Calculated properties

When BiIn$_4$ in P-3m1 is calculated with r2SCAN (remark: doubtful), the density of states within about 0.2 eV of the Fermi level is 0.417 states/eV per atom.

When HfMnTe$_4$ in P-3m1 is calculated with rev-vdW-DF2, the density of states within about 0.2 eV of the Fermi level is 0.525 states/eV per atom, the spin polarisation near the Fermi level is -30.38 % and the largest spin moment on one atom is 2.935 μB.

When Al4BN4P in R3m is calculated with r2SCAN, the density of states within about 0.2 eV of the Fermi level is 0.125 states/eV per atom.

We ran BEEF-vdW on ordered Ta$_{0.5}$Nb$_{0.5}$Pd$_3$ in P-6m2 ((11-20) biaxial strain, ε = +2%) and found that its density of states within about 0.2 eV of the Fermi level is 0.521 states/eV per atom.

When BaRu2Ge2 in Fddd is calculated with r2SCAN, the density of states within about 0.2 eV of the Fermi level is 0.269 states/eV per atom.

We ran PBEsol on Au$_3$La$_4$Zn in Pmm2 and found that its density of states within about 0.2 eV of the Fermi level is 0.902 states/eV per atom, its shear modulus (Hill average) is 13.09 GPa, its Young's modulus (Hill average) is 36.81 GPa, its Poisson's ratio (Hill average) is 0.406, its longitudinal speed of sound in a polycrystal is 2.947 km/s and its transverse speed of sound in a polycrystal is 1.174 km/s.

We ran PBEsol+SOC on PuRu3B2 in P6/mmm and found that its density of states within about 0.2 eV of the Fermi level is 1.132 states/eV per atom, its largest spin moment on one atom is 4.248 μB and its largest orbital moment on one atom, in size is 2.613 μB.

When GeMo$_3$Nb$_3$Pb in R3 (+2% [0001] uniaxial strain) is calculated with r2SCAN, the density of states within about 0.2 eV of the Fermi level is 0.422 states/eV per atom, the energy relative to the unstrained cell is 4.411 meV/atom and the uniaxial stress, positive in tension is 4.125 GPa.